Within r²SCAN, the point defect Zn(Fe) in tetragonal NiFeCaSi2 (space group I-4m2) (substitution level 1/5) is found to have a density of states within about 0.4 eV of the Fermi level of 0.522 states/eV per atom.
Within HSE, the point defect Au(Ir) in cubic Cu4IrHf (space group F-43m) (substitution level 1/4) is found to have a density of states within about 0.4 eV of the Fermi level of 0.433 states/eV per atom.